At the phonons at Γ and the response to a field (r2SCAN+rVV10) level, Sr4Sb2Te (space group I-42d, No. 122) (temperature: 300, bands: hse06, carriers: electrons, doping: 19) shows a static permittivity, as AMSET was given it of 15.8 and a polar phonon's effective energy of 18 meV.